Calculations on a (111) slab of cubic NiCu₂ [#225] (6.3 Å film) with PET-OMat-S (machine-learned potential) yield a surface energy per unit area of 0.98 J m⁻².
Calculations on the (11-20) surface of InGaAsSb [R3m] (8.8 Å film) with DFT-PBE yield a surface energy per unit area of 0.43 J m⁻².
With optB88-vdW, we obtain for neutral V_Se in hexagonal MoSSe [#187] (24-atom cell, from the pure elements) (remark: doubtful: it includes the strain energy of another functional's geometry) a defect formation enthalpy ΔH_f of 2.53 eV.
Calculations on trigonal HfZr₂N₃ [#164] with MACE-MPA-0 (machine-learned potential) (remark: without LO-TO splitting) yield a highest phonon wavenumber at q = 0 (without LO–TO splitting) of 481 cm-1.